{"compound": "KCu₂TaSe₄", "space_group": "Pm, No. 6", "system": "neutral interstitial O atom, 32-atom cell, from the pure elements", "method": "HSE06 hybrid DFT", "remark": "doubtful: it includes the strain energy of another functional's geometry", "E_f [eV]": -0.92}
{"compound": "NbMo₂Pt", "space_group": "P4₂/mmc, No. 131", "system": "neutral Mo monovacancy, 32-atom cell, from the pure elements", "method": "GGA-PBEsol", "E_f [eV]": 2.53}